## α-cristobalite SiO2(101) surface with 4.9 single silanol groups per nm², band of the torsion of OH bonded to Hf (one mode per cell) at the reacting site before the step Hf-O-H* + HfCl4 → Hf-O-HfCl3* + HCl (earlier: HfCl4 binds at O-H and loses Cl as HCl, then H2O replaces the grafted group's Cl with OH, releasing HCl (three times)), computational cell 1.6 nm² in area
DFT-PBEsol results
remark: not checked against measurements; less sure, as it couples to atoms that were held; rough, from few k-points
in-plane IR intensity per cell (x + y): 10 km/mol